DFT results

We ran r2SCAN on an O atom (bonded to 2 In and 1 Ga at 1.82 to 2.20 Å) in amorphous InGaZnO4 (quenched sample no. 2, free of defects) (remark: such values missed their lab check; a learned potential made the glass) and found that its electric quadrupole coupling constant C_Q of the O-17 nucleus is 4.58 MHz and its asymmetry parameter η of the electric field gradient tensor is 0.87.